Simulation summary

PBEsol run on ordered CsCuCdSe₀.₅S₁.₅ [Cm, monoclinic] (remark: doubtful: the cell and its end members may not have kept one structure) finished: excess enthalpy over a mechanical mixture of Cmme CsCuCdSe₂ and Cmme CsCuCdS₂ = 1.428 meV atom⁻¹
MACE-MPA-0 (machine-learned potential) run on AgCuAl [P21/m] finished: wavenumber of the lowest-lying optical phonon at the Brillouin zone centre (negative if imaginary) = 78.42 cm⁻¹